DFT results

polar orthorhombic (Pca21) HfO2 with Sr on 3.12% of the cation sites, compensating vacancies on 1.56% of the O sites and uncompensated vacancies on 3.12% of the O sites, stress-free, one quasi-random Hf31SrO61 cell, uniform polarization reversal through the tetragonal structure; DFT (LDA) (remark: not checked against measurements); ΔE_sw (switching barrier) 67.4 meV per formula unit; ΔE between final and initial polarization states, E_final − E_initial, with dopants kept on their original sites 40.3 meV per formula unit; P_s = ΔP/2 along the c axis 51.3 μC/cm²
polar orthorhombic (Pca21) Hf0.5Zr0.5O2 with Ce on 6.25% of the cation sites, (001) film at +3% biaxial strain, one quasi-random Hf15Zr15Ce2O64 cell, lowest unconstrained path found for polarization reversal in 32 formula units; DFT (LDA) (remark: not checked against measurements; the path passes a structure below both polar states; its saddle is one of uniform reversal); ΔE_sw (switching barrier) 11.2 meV per formula unit